formula  system  theory  remark  gas-phase electronic energy component of the Gibbs free energy of activation at 25 °C [kJ mol⁻¹]  continuum solvation term of the activation Gibbs energy ΔG‡ at 25 °C [kJ mol⁻¹]  ΔZPE‡ at 25 °C [kJ mol⁻¹]  thermal enthalpy contribution to the Gibbs free energy of activation at 25 °C [kJ mol⁻¹]  −TΔ‡S (25 °C) [kJ mol⁻¹]
the aqueous cleavage of the In-O bond of In(OH)2(H2O)-OIn(OH)2(H2O) (a cluster model of In2O3) by OH⁻  3 further explicit waters, etchant at 1 mol/L, hydrolysis  ωB97M-V/SMD//B3LYP-D4  this method missed its lab check; the metal has fewer neighbors than in many solids, so may react far more easily than its film; the metal may hold too few waters; ωB97M-V's barriers on metals are below measured ones; forms with a further bridge, which can be much lower, were left out  0.2  34.7  -0.8  -1.2  -0.2
Si–O bond-breaking reaction between H2O and the organosilicate low-k model compound Si(CH3)(OH)2-OSiH3 in the aqueous phase  cluster-continuum, 1 added explicit waters, pure H2O, direct pathway without adduct intermediate  ωB97M-V/SMD//B3LYP-D4  this method missed its lab check  73.7  4.6  6.3  -7.4  51.3
the aqueous cleavage of the Si-O bond of Si(OH)2F-OSiH3 (a cluster model of SiO2) by HF  1 further explicit water, etchant at 1 mol/L, associative path  ωB97M-V/SMD//B3LYP-D4  this method missed its lab check  17.2  -18.8  10.1  -4.8  53.7
Si–N bond cleavage in SiF3-N(CH3)SiH3 (a cluster model of SiCN) by H3PO4 in aqueous solution  associative pathway, 3 additional explicit waters, etchant concentration 1 mol/L  ωB97M-V/SMD//B3LYP-D4  this method missed its lab check; rough, as its top isn't a saddle; ωB97M-V's Si-N barriers are far below those from measured etch rates  72.8  -1.4  -13.9  3.7  -12.1
bond-breaking attack by aqueous HF, with H3O⁺ present, on the In–O bond of the In-silicate model cluster In(OH)2(H2O)–OSi(OH)3  reactants plus 3 explicit H2O, preformed etchant complex conc. 1 M, incoming group attaches to the metal first  ωB97M-V/SMD//B3LYP-D4  this method missed its lab check; the metal has fewer neighbors than in many solids, so may react far more easily than its film; the metal may hold too few waters; ωB97M-V's barriers on metals are below measured ones; forms with a further bridge, which can be much lower, were left out  95.2  -51.0  -4.5  1.2  -2.1
aqueous oxidation of the Si-H bond of Si(CH3)3-H (a cluster model of hydrogen-rich SiC or SiCO) by peracetic acid  oxidation by a one-step mechanism, 1 mol dm⁻³ etchant, 3 explicit water molecules added  ωB97M-V/SMD//B3LYP-D4  this method missed its lab check; B3LYP-D4 and ωB97M-V disagree, so the saddle may be misplaced; probably too high, as this functional overestimates saddles with a long O-O bond  98.3  -11.0  -4.9  3.4  42.3
Si–N bond cleavage by H3PO4 at SiF2-NH in the SiF2NH(SiH2NH)3 ring (silicon nitride cluster model) in aqueous solution  associative pathway, 3 additional explicit waters, etchant concentration 1 mol/L  ωB97M-V/SMD//B3LYP-D4  this method missed its lab check; ωB97M-V's Si-N barriers are far below those from measured etch rates  -84.7  66.1  8.0  -2.5  62.4
Zn–Se bond cleavage in Zn(OH)(H2O)2-SeH (a cluster model of ZnSe) by H3PO4 in aqueous solution  3 added explicit waters, c(etchant) = 1 mol/L, via initial addition of the new group to the metal  ωB97M-V/SMD//B3LYP-D4  this method missed its lab check; the metal has fewer neighbors than in many solids, so may react far more easily than its film; the metal may hold too few waters; ωB97M-V's barriers on metals are below measured ones  67.6  -15.9  -4.2  0.5  -0.9